First-principles data

When the (111) fcc Rh/(0001) C40 TaSi$_{2}$ heterojunction (listed bottom to top, 3:1 surface-cell match, strain ≤ 1.3%, close-packed rows parallel) is calculated with r2SCAN meta-GGA (remark: an idealized interface), the areal Bader charge density of the bottom Rh is -6.7 e/nm² and the upper-TaSi$_{2}$ net Bader charge per unit area is 6.7 e/nm².